{"formula": "ilmenite-type SnZnO3", "xc": "GGA-PBEsol", "remark": "doubtful: it includes the strain energy of another functional's geometry", "formation energy from the elements [eV per atom]": -1.55}
{"formula": "ScAu2NiO4", "sg": "P-3m1", "xc": "GGA-PBE", "remark": "not the ground state", "V/N [Å^3/atom]": 13.0}
{"formula": "ScNaSe2O6", "sg": "Pnma, #62", "case": "shear strain of +2.25% between the [010] and [100] directions", "xc": "GGA-PBEsol", "remark": "doubtful: the cell may not be fully relaxed", "average electron effective mass [mₑ]": 3.26}
{"formula": "Sn4GeSeTe4", "sg": "R3m, #160", "case": "at a pressure of 1.5 GPa", "xc": "GGA-PBE", "V/N [Å^3/atom]": 29.9}
{"formula": "SnGa2CaO6", "sg": "R-3, #148", "case": "at a pressure of 3 GPa", "xc": "r²SCAN", "V/N [Å^3/atom]": 12.7}
{"formula": "TiRuO4", "sg": "Pmn21", "xc": "GGA-PBEsol", "remark": "doubtful", "density of states N(E) averaged over approximately E_F ± 0.4 eV [states/eV per atom]": 0.427, "DOS spin polarization near E_F [%]": -5.08}
{"formula": "ordered InTe0.5Se0.5", "sg": "Cm, #8", "xc": "PBE+D3(BJ)", "hole effective mass m_h* harmonically averaged over directions [mₑ]": 0.198}
{"formula": "Ga2AlP2As", "sg": "I-4m2", "xc": "MACE-MPA-0 (machine-learned potential)", "remark": "without LO-TO splitting", "top zone-centre optical mode [cm-1]": 411}
{"formula": "W4SeS7", "sg": "R3m", "case": "+0.5% biaxial strain in the (0001) plane", "xc": "LDA", "V/N [Å^3/atom]": 17.6}
{"formula": "ZrHf3C3As", "sg": "Pmmm, #47", "xc": "rSCAN", "remark": "doubtful: it includes the strain energy of another functional's geometry", "formation energy from the elements [eV per atom]": -0.95}
{"formula": "ordered Hf0.5Zr0.5O2", "sg": "P21, #4", "case": "(001)-plane biaxial strain: +1.2%", "xc": "GGA-PBE", "calculated electronic band gap [eV]": 3.98}
{"formula": "rocksalt AlN", "xc": "LDA", "formation energy from the elements [eV per atom]": -1.59, "observed": "AlN (P63mc): formation enthalpy -318 kJ/mol (298.15 K)"}
{"formula": "Hf3S4Se2", "sg": "Cm, #8", "case": "(010)-plane biaxial strain: +1%", "xc": "LDA", "calculated electronic band gap [eV]": 0.51}
{"formula": "VW2N3", "sg": "P-6, #174", "xc": "GGA-PBE", "remark": "doubtful: the smearing may have much effect on the result", "largest local magnetic moment (spin contribution) [μB]": 0.001}
{"formula": "SnCuAg2", "sg": "Pmm2, #25", "case": "under uniaxial strain of +1% in the [001] direction", "xc": "r²SCAN", "longest Cu bond length in the first coordination shell [Å]": 2.994, "mean transverse strain ε_trans [%]": -0.390}
{"formula": "Ru3PdSi4", "sg": "Amm2, #38", "xc": "GGA-PBEsol", "V/N [Å^3/atom]": 13.2}